DFT results

1. gaseous Mn(EtCp)2⁻, singlet, anion of: bis(ethylcyclopentadienyl)manganese: r²SCAN-D4//ωB97X-D3(BJ) electronic energy of the quintet relative to the singlet 0.89 eV
2. V-Rh compound VRh₃ [Pm3̄m], r2SCAN structure: HSE06 ballistic conductance per area (across the (001) plane) 0.766 ×10¹⁵ S/m², ballistic conductance per area (across the (110) plane) 0.720 ×10¹⁵ S/m², ballistic conductance per area (across the (111) plane) 0.730 ×10¹⁵ S/m²
3. low-density a-InGaZnO₄ (ρ = 4.75 g/cm³), In atom (neighbours O at 2.09, 2.17, 2.19, 2.32, 2.34 and 2.38 Å; nearest metal Ga at 2.99 Å; 5.09 Å from the defect) at an O vacancy holding one H (charge 0; as H on metal; the missing O was bonded to 2 In and 1 Zn; nearest metals Zn at 1.7 Å, In at 2.3 Å, In at 2.4 Å, Ga at 3.2 Å and Ga at 3.7 Å): HSE06 on r²SCAN geometries (remark: a learned potential made the glass; this form is never the stable one in HSE06) net s spin on the atom (in its PAW sphere) 0.005 electrons, net p spin on the atom (in its PAW sphere) 0.003 electrons, net d spin on the atom (in its PAW sphere) 0.001 electrons
4. Si₃H₈_ads + F_ads → SiH₃SiH₂SiH₂_ads + HF_ads over PtSi(011) with Si termination (cell axes b < a < c): harmonic transition-state theory on optB88-vdW//rev-vdW-DF2 (remark: the same calculation in rev-vdW-DF2 missed its lab check on barriers; only an estimate, as no saddle converged) log10 of the forward rate constant in s⁻¹ (200 °C, per site at unit coverages) -7.4, log10 of the forward rate constant in s⁻¹ (300 °C, per site at unit coverages) -4.0, log10 of the forward rate constant in s⁻¹ (400 °C, per site at unit coverages) -1.5, log10 of the backward rate constant in s⁻¹ (300 °C, per site at unit coverages) 3.6
5. neutral loss of CO on electron ionization of gaseous Ni(CO)₂(N₂) (products: Ni(CO)(N₂)⁺ + CO + 2 e⁻): ωB97M-V//ωB97X-D3(BJ) (remark: not checked against measurements; far from the other functionals; the double hybrid and the other functionals disagree) thermochemical threshold energy at 0 K 8.20 eV
6. fcc copper, substitutional Au (AuCu): PBEsol (remark: this method missed its lab check) relaxation volume 6.6 Å³, slope of the formation energy with tensile biaxial strain in the (111) plane -89 meV/%, slope of the formation energy with tensile strain under uniaxial stress along [100] -12 meV/%
7. methylated amorphous SiO2 (a model of SiOCH), with 2.8 Si-CH3 and 1.4 OH per nm², carrying the product of O-H* + Ru(cymene)(chd) → O-Ru(cymene)(chd·H)*, reaction Ru(cymene)(chd·H)* + H2 → RuH(cymene)* + chd·H2, 1.45 nm² cell, gas at 10 Pa: transition-state theory on HSE06-D3(BJ)//r²SCAN+rVV10 (remark: not checked against measurements; a higher saddle may lie on the way; a lower path may exist; one patch of a glass that a learned potential made; the slab may have a lower form) Arrhenius activation energy of the reaction from the adsorbed state (250 °C) 0.55 eV, log10 of the rate constant of the reaction from the adsorbed state in s⁻¹ (250 °C) 6.4, log10 of the reverse rate constant in s⁻¹ (250 °C) 7.1, log10 of the reaction probability per collision (250 °C) -6.5
8. hydroxylated monoclinic HfO₂ (1̄11) facet with 2.3 terminal OH and 2.3 μ-OH groups per nm², C atom (in C12H14Hf; bonded to 3 C and Hf; C-C 1.41 to 1.49 Å, C-Hf 2.61 Å) of the adsorbed product of the step O-H* + O-Hf(MeCp)2(OMe)* → (O)2Hf(MeCp)2* + MeOH (earlier: Hf(MeCp)2Me(OMe) binds at O-H and loses Me as CH4), coverage 0.76 per nm²: r²SCAN ΔSCF on r²SCAN+rVV10 geometries (remark: its lab check passed, but had no case like this; the product may have lower forms) core-level C 1s binding energy (from the vacuum level of the adsorbate-free surface, calibrated to one measured line) 290.11 eV
9. reaction Zn(C2H5)(hfac)* → Zn(hfac)* + C2H5* on Ru(0001), hfac: hexafluoroacetylacetonate: r²SCAN+rVV10//rev-vdW-DF2 (remark: the same calculation in rev-vdW-DF2 missed its lab check; no saddle, as the path falls straight to the products) energy of the proposed path's top above the adsorbed reactant 0.10 eV, energy of the proposed path's top relative to the gas-phase reactant -3.59 eV
10. an extra O atom in amorphous Ta2N, mean over cells, no tunneling: PBEsol + harmonic transition-state theory on rescaled r²SCAN geometries and vibrations (remark: not checked against measurements; the glass itself settled at a site, which makes this unsure; a most stable site has a host atom moved to another place, and a lower one may have been missed; for H in metallic glasses such barriers are mostly above the measured ones; a learned potential made the glass; may be off by several orders of magnitude) log10 of the diffusivity in m²/s (25 °C) -39.6, log10 of the diffusivity in m²/s (100 °C) -33.0, log10 of the diffusivity in m²/s (400 °C) -21.3
11. near-interface V_O in a HfO₂/SiO₂/Si(001) heterostructure, 0.8 Å into the amorphous SiO2 from interface 3, the second interface of SiO2 with HfO2, total charge +1, reaction: H in the O vacancy → the vacancy + H on a nearby anion: r²SCAN + transition-state theory with a kT/h prefactor (remark: one path at one site in one model; not checked against measurements) log10 of the zero-point-corrected forward rate per second (at 125 °C) -10.9, log10 of the zero-point-corrected forward rate per second (at 400 °C) -0.9
12. H interstitial in amorphous In-Ga-Zn-O (In:Ga:Zn = 1:2:1), 171-atom sample no. 6: HISS + transition-state theory with r²SCAN prefactors (remark: a learned potential made the glass; the activation energy is too high, to judge by measurements) activation energy of the defect's diffusivity (charge +1, 100 to 400 °C) 1.32 eV, log10 of the diffusivity's Arrhenius prefactor in cm²/s (charge +1, 100 to 400 °C) -1.5
13. Y-Mg-Al compound YMgAl [P6̄2m], r2SCAN structure: r²SCAN + Boltzmann transport with a constant relaxation time (remark: this method missed its lab check on Hall coefficients for a constant mean free path; the mean Hall coefficient's sign depends on the scattering that is assumed; so anisotropic that a polycrystal's value can lie far from the mean) ordinary weak-field Hall coefficient at 295 K (negative if electron-like) (field along a) -13.1 ×10⁻¹⁰ m³/C, ordinary weak-field Hall coefficient at 295 K (negative if electron-like) (field along c) 50.1 ×10⁻¹⁰ m³/C, ordinary weak-field Hall coefficient at 295 K (negative if electron-like) (averaged over directions) 7.96 ×10⁻¹⁰ m³/C
14. the gas-phase protolysis SiH2Cl2 + HCOOH → SiH2ClOCHO + HCl: ωB97X-D3(BJ) Si-Cl distance (reacting bond in the first reactant) 2.04 Å, Si-Cl Mayer bond order (reacting bond in the first reactant) 1.18, Hirshfeld charge on the Si in the first reactant 0.35 e, H-O distance (reacting bond in the second reactant) 0.97 Å, H-O Mayer bond order (reacting bond in the second reactant) 0.95
15. gaseous Mo(MeCp)(NO)⁻, quartet, anion of: (methylcyclopentadienyl)(nitrosyl)molybdenum: r²SCAN-D4//ωB97X-D3(BJ) (remark: the doublet is spin-contaminated, so the true gap may differ much) electronic energy of the doublet relative to the quartet 0.32 eV
16. hexagonal gallium(III) nitride, As atom occupying a N lattice site paired with the N vacancy (AsN–VN), charge +1, atom: Ga with 2 N at 1.96 Å, 1 As at 2.28 Å and 1 Ga at 2.69 Å, 1.7 Å from the defect: r2SCAN Bader charge of Ga (ground state) 0.87 e, change in the Bader charge of Ga (from the perfect crystal) -0.74 e